Simulation summary

At the DFT-r2SCAN level, Ru2HfGa intermetallic (P4/mmm, #123) shows an electron occupation of the 4d subshell per ruthenium atom of 7.4, a centroid of the occupied Ru 4d PDOS (E_F = 0) of -2.18 eV, an electron occupation of the 5d subshell per hafnium atom of 2.8, a centroid of the occupied Hf 5d PDOS (E_F = 0) of -2.94 eV, an electron occupation of the 4s subshell per gallium atom of 1.0 and a centroid of the occupied Ga 4s PDOS (E_F = 0) of -7.29 eV. According to DFT-r2SCAN, AuAsTeO6 (P-31c) has an electron occupation of the 5s subshell per tellurium atom of 0.8, a centroid of the occupied Te 5s PDOS (E_F = 0) of -11.87 eV, an electron occupation of the 5p subshell per tellurium atom of 1.3, a centroid of the occupied Te 5p PDOS (E_F = 0) of -7.44 eV, an electron occupation of the 2p subshell per oxygen atom of 4.8 and a centroid of the occupied O 2p PDOS (E_F = 0) of -4.70 eV. According to DFT-r2SCAN, Ag2ZnSn (P4/mmm) has an electron occupation of the 5p subshell per tin atom of 2.8 and a centroid of the occupied Sn 5p PDOS (E_F = 0) of -3.61 eV. At the DFT-r2SCAN level, Y2Ta4Al3C3 (yttrium tantalum aluminum carbide) (C2/c, #15) shows an electron occupation of the 4d subshell per yttrium atom of 2.1, a centroid of the occupied Y 4d PDOS (E_F = 0) of -2.75 eV, an electron occupation of the 5d subshell per tantalum atom of 3.8, a centroid of the occupied Ta 5d PDOS (E_F = 0) of -3.20 eV, an electron occupation of the 3p subshell per aluminum atom of 2.4 and a centroid of the occupied Al 3p PDOS (E_F = 0) of -3.09 eV. According to r2SCAN+rVV10, KSrP (potassium strontium phosphide) (Pnma, #62) has an electron occupation of the 3p subshell per potassium atom of 6.0, a VBM-referenced center of mass of the occupied K 3p partial DOS of -14.17 eV, an electron occupation of the 3p subshell per phosphorus atom of 4.9 and a VBM-referenced center of mass of the occupied P 3p partial DOS of -0.46 eV. According to DFT-r2SCAN, MgRuTaO6 (magnesium ruthenium tantalum oxide) (P42nm, #102) has an electron occupation of the 4d subshell per ruthenium atom of 5.5, a VBM-referenced center of mass of the occupied Ru 4d partial DOS of -4.25 eV, an electron occupation of the 5d subshell per tantalum atom of 2.3, a VBM-referenced center of mass of the occupied Ta 5d partial DOS of -4.33 eV, an electron occupation of the 2p subshell per oxygen atom of 5.0 and a VBM-referenced center of mass of the occupied O 2p partial DOS of -3.10 eV. According to DFT-r2SCAN, Mo2RhPt6 (C2/m) has an electron occupation of the 4d subshell per molybdenum atom of 5.1, a centroid of the occupied Mo 4d PDOS (E_F = 0) of -3.34 eV, an electron occupation of the 4d subshell per rhodium atom of 8.3, a centroid of the occupied Rh 4d PDOS (E_F = 0) of -2.81 eV, an electron occupation of the 5d subshell per platinum atom of 8.9 and a centroid of the occupied Pt 5d PDOS (E_F = 0) of -3.92 eV. According to DFT-r2SCAN, DyMn2 intermetallic (Cmcm, #63) has an electron occupation of the 5d subshell per dysprosium atom of 2.5, a centroid of the occupied Dy 5d PDOS (E_F = 0) of -1.64 eV, an electron occupation of the 3d subshell per manganese atom of 5.5 and a centroid of the occupied Mn 3d PDOS (E_F = 0) of -3.06 eV. According to DFT-r2SCAN, Ti5AgZn6 intermetallic (Immm, #71) has an electron occupation of the 3d subshell per titanium atom of 3.2, a centroid of the occupied Ti 3d PDOS (E_F = 0) of -1.39 eV, an electron occupation of the 4d subshell per silver atom of 9.8, a centroid of the occupied Ag 4d PDOS (E_F = 0) of -5.28 eV, an electron occupation of the 3d subshell per zinc atom of 9.9 and a centroid of the occupied Zn 3d PDOS (E_F = 0) of -7.30 eV. At the DFT-r2SCAN level, Nb2CuP (P21/m) shows an electron occupation of the 4d subshell per niobium atom of 4.4, a centroid of the occupied Nb 4d PDOS (E_F = 0) of -2.70 eV, an electron occupation of the 3d subshell per copper atom of 9.5, a centroid of the occupied Cu 3d PDOS (E_F = 0) of -4.23 eV, an electron occupation of the 3p subshell per phosphorus atom of 3.7 and a centroid of the occupied P 3p PDOS (E_F = 0) of -5.27 eV. According to DFT-r2SCAN, MgNiIrSn intermetallic (I-4m2, #119) has an electron occupation of the 5p subshell per tin atom of 3.2 and a centroid of the occupied Sn 5p PDOS (E_F = 0) of -4.53 eV. According to DFT-r2SCAN, Cs3RbTl2F6 (cesium rubidium thallium fluoride) (C2/m, #12) has an electron occupation of the 6p subshell per thallium atom of 0.5, a VBM-referenced center of mass of the occupied Tl 6p partial DOS of -2.46 eV, an electron occupation of the 2p subshell per fluorine atom of 5.8 and a VBM-referenced center of mass of the occupied F 2p partial DOS of -1.67 eV. At the DFT-r2SCAN level, V4ZnGeN2 (P-6m2) shows an electron occupation of the 3d subshell per vanadium atom of 3.8, a centroid of the occupied V 3d PDOS (E_F = 0) of -2.59 eV, an electron occupation of the 3d subshell per zinc atom of 10, a centroid of the occupied Zn 3d PDOS (E_F = 0) of -7.17 eV, an electron occupation of the 4s subshell per germanium atom of 1.4 and a centroid of the occupied Ge 4s PDOS (E_F = 0) of -9.29 eV. At the DFT-r2SCAN level, CaFe4Sn6 intermetallic (Fmm2, #42) shows an electron occupation of the 3d subshell per iron atom of 6.9, a centroid of the occupied Fe 3d PDOS (E_F = 0) of -2.64 eV, an electron occupation of the 5s subshell per tin atom of 1.6, a centroid of the occupied Sn 5s PDOS (E_F = 0) of -7.58 eV, an electron occupation of the 5p subshell per tin atom of 2.8 and a centroid of the occupied Sn 5p PDOS (E_F = 0) of -3.38 eV. At the DFT-r2SCAN level, Ti3Rh5Pd intermetallic (P63/mcm, #193) shows an electron occupation of the 3d subshell per titanium atom of 2.7, a centroid of the occupied Ti 3d PDOS (E_F = 0) of -2.76 eV, an electron occupation of the 4d subshell per rhodium atom of 8.3, a centroid of the occupied Rh 4d PDOS (E_F = 0) of -3.03 eV, an electron occupation of the 4d subshell per palladium atom of 9.3 and a centroid of the occupied Pd 4d PDOS (E_F = 0) of -3.50 eV. According to DFT-r2SCAN, Sc2MgAg2Au2In (P-4m2, #115) has an electron occupation of the 5s subshell per indium atom of 1.3, a centroid of the occupied In 5s PDOS (E_F = 0) of -6.11 eV, an electron occupation of the 5p subshell per indium atom of 2.9 and a centroid of the occupied In 5p PDOS (E_F = 0) of -3.02 eV. According to DFT-r2SCAN, LaCuZn intermetallic (P-6m2, #187) has an electron occupation of the 5d subshell per lanthanum atom of 2.6, a centroid of the occupied La 5d PDOS (E_F = 0) of -2.06 eV, an electron occupation of the 4f subshell per lanthanum atom of 0.2, a centroid of the occupied La 4f PDOS (E_F = 0) of -1.39 eV, an electron occupation of the 3d subshell per copper atom of 9.7 and a centroid of the occupied Cu 3d PDOS (E_F = 0) of -3.14 eV. According to r2SCAN+U, RbLi6NpO6 (R-3m) has an electron occupation of the 4p subshell per rubidium atom of 5.9, a VBM-referenced center of mass of the occupied Rb 4p partial DOS of -11.33 eV, an electron occupation of the 6d subshell per neptunium atom of 1.7, a VBM-referenced center of mass of the occupied Np 6d partial DOS of -3.99 eV, an electron occupation of the 5f subshell per neptunium atom of 3.6 and a VBM-referenced center of mass of the occupied Np 5f partial DOS of -1.67 eV. According to DFT-r2SCAN, La3Au2Ge4 (lanthanum gold germanide) (C2/m, #12) has an electron occupation of the 4s subshell per germanium atom of 1.4, a centroid of the occupied Ge 4s PDOS (E_F = 0) of -8.83 eV, an electron occupation of the 4p subshell per germanium atom of 2.9 and a centroid of the occupied Ge 4p PDOS (E_F = 0) of -2.90 eV. At the DFT-r2SCAN level, Na2BaOsO5 (sodium barium osmium oxide) (Immm, #71) shows an electron occupation of the 5p subshell per barium atom of 5.9, a VBM-referenced center of mass of the occupied Ba 5p partial DOS of -11.98 eV, an electron occupation of the 5d subshell per osmium atom of 5.1, a VBM-referenced center of mass of the occupied Os 5d partial DOS of -5.37 eV, an electron occupation of the 2p subshell per oxygen atom of 5.0 and a VBM-referenced center of mass of the occupied O 2p partial DOS of -3.38 eV. According to DFT-r2SCAN, ZrAg2Au intermetallic (I-4m2, #119) has an electron occupation of the 4d subshell per zirconium atom of 3.2, a centroid of the occupied Zr 4d PDOS (E_F = 0) of -2.41 eV, an electron occupation of the 4d subshell per silver atom of 9.8, a centroid of the occupied Ag 4d PDOS (E_F = 0) of -5.08 eV, an electron occupation of the 5d subshell per gold atom of 9.6 and a centroid of the occupied Au 5d PDOS (E_F = 0) of -5.03 eV. At the DFT-r2SCAN level, Sr3Ge4Si2 (C2/m, #12) shows an electron occupation of the 4s subshell per germanium atom of 1.5, a centroid of the occupied Ge 4s PDOS (E_F = 0) of -8.73 eV, an electron occupation of the 4p subshell per germanium atom of 3.2, a centroid of the occupied Ge 4p PDOS (E_F = 0) of -3.06 eV, an electron occupation of the 3p subshell per silicon atom of 3.1 and a centroid of the occupied Si 3p PDOS (E_F = 0) of -3.48 eV. At the DFT-r2SCAN level, V5Ru6Ga intermetallic (Cmmm, #65) shows an electron occupation of the 4p subshell per gallium atom of 2.4 and a centroid of the occupied Ga 4p PDOS (E_F = 0) of -4.22 eV. At the DFT-r2SCAN level, Y2Cu4GaGe3 (P-4m2) shows an electron occupation of the 4p subshell per gallium atom of 2.4, a centroid of the occupied Ga 4p PDOS (E_F = 0) of -3.73 eV, an electron occupation of the 4s subshell per germanium atom of 1.4, a centroid of the occupied Ge 4s PDOS (E_F = 0) of -9.17 eV, an electron occupation of the 4p subshell per germanium atom of 3.3 and a centroid of the occupied Ge 4p PDOS (E_F = 0) of -3.38 eV.